Calculated properties

Task: estimate the DD-r2SCAN result for Pd_Si in beta-trisilicon tetranitride (spin magnetic moments of 1 and 2 μB in charge states +1 and 0, respectively) (remark: the spin is unsure).
Answer: configuration-coordinate difference ΔQ between the q = +1 and q = 0 equilibrium geometries 1.58 amu^½ Å and maximum atomic displacement between charge states +1 and 0 0.16 Å

Task: estimate the r2SCAN ΔSCF on r2SCAN+rVV10 geometries result for a Co atom (bonded to 5 C and Co; one of 2 alike) of gaseous dicobalt octacarbonyl (Co2(CO)8) (single molecule in vacuum) (remark: less sure for a transition metal in a compound).
Answer: core-level Co 2p3/2 binding-energy shift (relative to Co bonded to 7 C in gaseous CoCp(CO)2) 0.81 eV, initial-state part of the Co 2p3/2 shift (relative to Co bonded to 7 C in gaseous CoCp(CO)2) 1.54 eV and final-state (screening) part of the Co 2p3/2 shift (relative to Co bonded to 7 C in gaseous CoCp(CO)2) -0.73 eV

Q: What does r²SCAN give for Be_Ga in monoclinic gallia (tetrahedrally coordinated Ga site, charge state -1)?
A: The off-centre shift of beryllium relative to the lattice site is 0.08 Å.

Q: What does HSE06 give for As_Ga in gallium(III) nitride (GaN) (charge-state-specific ground-state geometry) (remark: not checked against measurements)?
A: The ΔE_f (q = 0) at a hydrostatic volume change ΔV/V_0 = -1.5% is 108 meV, the ΔE_f (q = 0) at a hydrostatic volume change ΔV/V_0 = +1.5% is -108 meV, the change in defect formation energy at -2% biaxial strain in the (001) plane for charge state 0 is -32 meV, the change in defect formation energy at +2% biaxial strain in the (001) plane for charge state 0 is 4 meV, the change in defect formation energy at -1% strain under uniaxial stress along [100], charge state 0 is -5 meV and the change in defect formation energy at +1% strain under uniaxial stress along [100], charge state 0 is 1 meV.

Task: estimate the ωB97M-V//ωB97X-D3(BJ) result for the gas-phase dissociation SiMe2I⁻ → SiMe2⁻ + I (remark: not checked against measurements).
Answer: dissociation energy D_0 3.74 eV

Task: estimate the r²SCAN result for the C_i-C_Si complex in 4H-carborundum (4H polytype, charge -1, Cs symmetry, local vibrational mode: the highest of 2, shared by the defect's C and C).
Answer: fraction of the mode's kinetic energy on the other of the two defect C atoms 0.51, mode kinetic energy fraction on one of the two defect C atoms 0.48 and tilt of the oscillation direction away from the c-axis for the other C atom of the defect complex 61 °

Q: What does r²SCAN give for a Ga atom (bonded to 4 O at 1.82 to 1.88 Å) in amorphous multicomponent oxide with In, Ga and Zn cations in a mole ratio of 1:1:4 (quenched, defect-free, sample ID 1) (remark: such values missed their lab check; a learned potential made the glass)?
A: The ⁷¹Ga quadrupole coupling constant (C_Q) is 15.8 MHz and the EFG tensor asymmetry is 0.77.

Q: What does r²SCAN give for silicon-doped wurtzite AlN (6.25% of the cation sites) with 2.08% compensating cation vacancies ((0001) thin film under +3% biaxial strain, one quasirandom Al44Si3N48 supercell) (remark: not checked against measurements)?
A: The piezoelectrically stiffened longitudinal sound velocity along the c axis is 10.37 km s⁻¹.

Q: What does ωB97M-V//ωB97X-D3(BJ) give for the gas-phase dissociation LaBr2⁺ → LaBr + Br⁺ (remark: not checked against measurements; a ground state's spin is unsure; spin-contaminated)?
A: The dissociation energy D_0 is 10.28 eV.

Q: What does r2SCAN+rVV10 give for an isolated Ru adatom on Ta(110) under 1.5% biaxial compressive strain?
A: The minimum adatom–Ta distance in the ground-state adsorption geometry is 2.41 Å, the perpendicular height over the clean surface's highest atom, in the most favorable site is 1.72 Å, the Bader partial charge at the energetically preferred site is -0.98 e and the magnitude of the adatom's Hirshfeld magnetic moment (spin only) at the lowest-energy site is 0.00 Bohr magnetons.

Q: What does r2SCAN+rVV10 give for a freestanding corundum-type Al2O3 (α phase, R-3c) nanosheet with (10-10) faces and a thickness of 9 cation layers (indices in the a, b, c = 4.8, 4.8, 13.0 Å setting, adsorbate-free) (remark: not checked against measurements)?
A: The surface stress along the 4.75 Å cell edge (tensile positive) is 2.99 N/m, the tension-positive surface stress at right angles to the cell's 4.75 Å side is 4.80 N/m and the absolute in-plane shear surface stress parallel to the 4.75 Å cell edge is 0.00 N/m.

Task: estimate the r2SCAN ΔSCF result for an O atom (of a hydroxyl; neighbours In at 2.18 Å (which has 5 O), In at 2.23 Å (6 O), In at 2.52 Å (6 O); H at 0.970 Å; 0.97 Å from the defect) at interstitial H (charge +1; as a hydroxyl; nearest metals In at 2.6 Å, In at 2.6 Å, In at 2.8 Å, Ga at 3.3 Å and In at 3.3 Å) in non-crystalline InGaZnO4 (remark: a learned potential made the glass; without the cell's charged background, about 0.2 eV higher per unit of positive charge).
Answer: O 1s chemical shift in binding energy, referenced to the average of all O sites in the defect-free film 1.85 eV

Q: What does HSE06 give for the O_i-H_i complex in A-type lanthanum(III) oxide (charge 0, spin 1/2, about Cs symmetry, nucleus: La with 7 O at 2.29 to 2.96 Å and 1 H at 2.81 Å, 4.1 Å from the atom with the most spin) (remark: this charge is never the stable one; the isotropic part lacks core polarization)?
A: The A_iso(¹³⁹La) is 66.6 MHz and the anisotropic ¹³⁹La hyperfine coupling constant b (A∥ = a + 2b) is 23.5 MHz.

Task: estimate the optB88-vdW//r2SCAN+rVV10 result for the reaction MoO2Cl2 → MoO2Cl* + Cl* at a full inhibitor layer of (dimethylamino)trimethylsilane (bound by SiMe3(NMe2) → SiC3H9* + C2H6N*; 1.3 per nm²), less one molecule per cell, on bare (001) face of TiSi2 in the C54 structure (Strukturbericht notation) (surface cell area 1.57 nm²) (remark: not checked against measurements; its electronic state is in doubt; the slab has a lower form).
Answer: reaction energy to the adsorbed products, relative to the separated reactants -4.88 eV

Q: What does HSE06 give for interstitial F in a stack of orthorhombic Hf0.5Zr0.5O2 between TiN(111) electrodes with 5.6 more O per nm² (7.9 Å from the electrode's outer plane at interface 1, in the orthorhombic Hf0.5Zr0.5O2, 6.3×10¹³ per cm²) (remark: one site in one model; run without spin)?
A: The defect charge state with E_F aligned to the electrode Fermi level is -1 e, the number of electrons the electrode gains from the defect, from Bader analysis is -0.42, the d_min of the F atom (bond to Hf) is 2.16 Å and the fluorine Bader charge is -0.81 e.

Q: What does B2GP-PLYP-D3(BJ)//ωB97X-D3(BJ) give for the gas-phase dissociative electron attachment e⁻ + MnCl(CO) → MnCl⁻ + CO (remark: not checked against measurements; spin-contaminated)?
A: The minimum energy thermochemically required for the reaction at 0 K is -1.07 eV.

Task: estimate the HSE06+rVV10 on r2SCAN+rVV10 geometries result for isolated V atom on a suspended pristine 1T-ZrS2 monolayer (remark: the same calculation in r2SCAN+rVV10 missed its lab check; may not be converged).
Answer: E_ads at the most favorable site, referenced to the isolated atom, positive for binding 3.38 eV and energy at the top of the pass-through barrier, relative to the atom far from the sheet -0.71 eV

Task: estimate the LAK on r2SCAN geometries result for the P6₃mc phase of ZnO with 1.39% of its zinc atoms replaced by gallium (5.9×10²⁰ cm⁻³) (periodic dopants in the neutral charge state, lattice vectors of the r2SCAN-relaxed undoped host, spin-orbit effects omitted) (remark: the same calculation in HSE06 missed its lab check).
Answer: Fermi level relative to the valence band maximum 2.273 eV, optical band gap widening 0.899 eV, optical m* for n-type carriers 0.398 mₑ and unscreened Drude plasma energy 1.43 eV

Task: estimate the TASK result for O vacancy near the amorphous SiO2/amorphous InGaZnO4 interface (4.2 Å from interface 1 in a-InGaZnO4, coordinated by 1 Ga and 2 In) (remark: one site in one model; shallow levels aren't counted; a nearby site is lower; a lower state of another sort isn't counted; a lower structure may be missing).
Answer: q(E_F = E_VBM), a-InGaZnO4 2 e and equilibrium charge state at E_F = E_C in a-InGaZnO4 0.00 e

Task: estimate the r²SCAN result for wurtzite AlN with 4.17% Sb on the cation sublattice (cell and ions relaxed to zero stress, one Al46Sb2N48 SQS cell, single ferroelectric domain) (remark: the same calculation in r2SCAN+rVV10 missed its lab check).
Answer: piezoelectric charge constant d33 3.7 pm/V, piezoelectric charge constant d31 -1.6 pm/V, piezoelectric charge constant d15 -1.6 pm/V and thin-film piezoelectric coefficient d33,f along c, substrate-clamped 2.80 pm/V

Q: What does optB88-vdW//rev-vdW-DF2 give for *SiClCH3 → *CH3 + *SiCl on the Si-terminated (112) facet of tetragonal-phase MoSi2 (remark: the same calculation in rev-vdW-DF2 missed its lab check)?
A: The E_TS − E_IS, with the adsorbed reactant as initial state is 1.37 eV.

Q: What does r2SCAN+rVV10 give for the etch step HCl(g) → Cl (on 1 Hf) + H (on 1 O) (HCl splitting its H-Cl bond, starting over Hf and O) on monoclinic HfO2(-111) hydroxylated with 2.3 terminal OH, 2.3 bridging OH and 2.3 H2O per nm² (1.31 nm² supercell) (remark: not checked against measurements; no saddle was found)?
A: The E_TS − E_IS is 0.00 eV.

Q: What does RPBE give for an ordered alloy with Si on 1 of 2 Ge sites in Ge (space group Fd-3m) (neutral GeSi cell of symmetry F-43m, in tension along [111], other stresses relaxed)?
A: The Cauchy stress at 15% tensile strain is 14.2 GPa, the Cauchy stress at 17.5% tensile strain is 14.4 GPa and the Cauchy stress at 20% tensile strain is 14.1 GPa.

Q: What does RPA@PBEsol//r2SCAN+rVV10 give for ZnEt2 adsorbed on hydroxylated monoclinic ZrO2(-111), with 4.5 bridging OH per nm² (adsorbed without dissociation, 0.75/nm²) (remark: not checked against measurements; a bond of the surface opens)?
A: The adsorption energy, defined as E(adsorbate/surface) − E(surface) − E(free adsorbate) is -1.23 eV.

Task: estimate the ωB97X-D3(BJ) result for the transition state of the gas-phase abstraction Rh(acac)(cod) + OH → Rh(cyclo[CH2CH2CHCHCH2CHCHCH])(acac) + H2O (doublet path; acac: acetylacetonate, cod: 1,5-cyclooctadiene).
Answer: unsigned imaginary frequency ν_i 1488 cm⁻¹, length of the additional Rh-O bond between the two reactants 2.21 Å, Mayer bond order of the extra rhodium–oxygen bond connecting the two reactant fragments 0.56, q_Hirshfeld (first reactant fragment) 0.21 e and α minus β electron population on the first reactant's atoms 0.87

Q: What does scalar-relativistic r2SCAN give for the isolated neutral Mg–I diatomic system (minimum-energy electronic state among those found)?
A: The ε_HOMO(R = 1.8 Å) is -4.08 eV, the ε_HOMO(R = 2 Å) is -4.32 eV, the ε_HOMO(R = 2.2 Å) is -4.57 eV and the ε_HOMO(R = 2.4 Å) is -4.83 eV.

Task: estimate the r2SCAN+rVV10 result for Re on Ti's site in free-standing monolayer TiS3.
Answer: ground-state charge for electron chemical potential at midgap 1 e

Task: estimate the r2SCAN-D4//ωB97X-D3(BJ) result for the gas-phase EI fragmentation Co(SiCl3)(CO)2 + e⁻ → [Co(SiCl3)(CO)]⁺ (rearrangement ion) + CO + 2e⁻ (remark: not checked against measurements; a ground state's spin is unsure).
Answer: minimum energy thermochemically required for the reaction at 0 K 8.67 eV

Task: estimate the HSE06 ΔSCF on r2SCAN geometries result for a Ga atom (with a share of the trapped electrons; neighbours O at 1.85, 1.89 and 1.97 Å; nearest metal In at 2.64 Å; 1.71 Å from the defect) at an O vacancy (charge 0; the missing O was bonded to 3 In and 1 Ga; nearest metals Ga at 1.7 Å, In at 2.2 Å, In at 2.5 Å, In at 2.6 Å and Zn at 3.1 Å) in amorphous multicomponent oxide with In, Ga and Zn cations in a mole ratio of 1:3:2 (remark: not checked against measurements; a learned potential made the glass).
Answer: Ga 2p chemical shift in binding energy, referenced to the average of all Ga sites in the defect-free film -0.83 eV

Task: estimate the r²SCAN result for the P6₃mc phase of ZnO with 2.08% of its zinc atoms replaced by silicon (8.8×10²⁰ cm⁻³) (periodic dopants in the neutral charge state, lattice vectors of the r2SCAN-relaxed undoped host) (remark: not checked against measurements).
Answer: average linear lattice expansion if the cell were free to relax 0.095 %, Δc/c upon cell relaxation 0.269 %, strain ⊥ c expected on cell optimisation 0.008 %, fractional lattice constant change divided by dopant number density 1.08 Å³ and calculated ΔE_g from dopant-induced strain only -0.007 eV

Q: What does rev-vdW-DF2 give for the reaction CNH* → NH* + C* on Mo(111) (remark: this method missed its lab check)?
A: The E_TS − E_IS, with the adsorbed reactant as initial state is 0.57 eV.

Q: What does ωB97M-V/SMD//B3LYP-D4 give for the second transition state for Si–N bond breaking in aqueous silicon nitride etching by H2O with the aid of H3PO4 (cluster model Si(NH2)2(OH)-NHSiH3) (3 further explicit waters, etchant at 1 mol/L, associative path; at this point: 2 H transfers)?
A: The bond order (Wiberg) of the Si–N linkage to the departing fragment is 0.73, the net atomic charge of the silicon centre from intrinsic atomic orbitals is 1.76 e and the partial charge on the leaving nitrogen from intrinsic atomic orbital analysis is -1.17 e.